Formula; Space group; measured; Method; Energy of formation [eV per atom]
AlAs4CuSi2; I-4; -; r2SCAN; -0.2
C2Na2Pd; P-3m1; -; r2SCAN; 0.0
orthorhombic AsCa3N; -; -; HSE06; -1.1
YbNi2B2C; I4/mmm; -; r2SCAN; -0.5
As4BaCu2; I4/mmm; -; r2SCAN; -0.4
H2KNa; I4_1/amd; -; r2SCAN+rVV10; -0.3
CaO2 (calcium peroxide); C2/c; CaO2 (I4/mmm): formation enthalpy -652.7 kJ/mol (298 K); HSE06; -2.0
Pb2PoTe; P4/mmm; -; r2SCAN+rVV10; -0.4
Ba2IP; R-3m; -; r2SCAN; -1.7
ilmenite NaBiO3; R-3; -; r2SCAN; -1.3
Cs3ScI6; Fm-3m; -; r2SCAN+rVV10; -1.6
Na2O3Sn2; R32; -; HSE06; -1.4
FMoO3Rb; P2_1; -; r2SCAN; -2.4
LaCd2; Imma; -; r2SCAN; -0.4
KGeAs; P3m1; -; r2SCAN+rVV10; -0.4
HK3; Cmcm; -; r2SCAN+rVV10; -0.1
H2SnYb2; I4/mmm; -; r2SCAN; -0.8
Ni2YZn; Fm-3m; -; r2SCAN; -0.2
RuTh2Zn; Fm-3m; -; r2SCAN; -0.2
LiAlS2 (lithium aluminum disulfide); R-3m; -; r2SCAN; -1.4
Ba2K3Sb3; I-42m; -; r2SCAN+rVV10; -0.9
BiLu2O4Th; P4/mmm; -; r2SCAN; -3.3
CrLuSe3; R3c; -; r2SCAN+rVV10; -1.4
rhombohedral graphitic C3N4; R3m; -; r2SCAN+rVV10; 0.3
Co2HKO4; P-3m1; -; r2SCAN; -1.3
NaICl4; I4/mcm; -; r2SCAN; -0.9
In4Ti3; P4/mbm; -; PBEsol; -0.1
CuGeHYb; P4/nmm; -; PBE; -0.5
Be2Rh; I4/mmm; -; PBEsol; -0.5
H2NaPd3; P4/mmm; -; r2SCAN; -0.2
HfS6Sn2; P-31m; -; r2SCAN+rVV10; -0.9
CaMgSi; Pnma; -; r2SCAN+rVV10; -0.5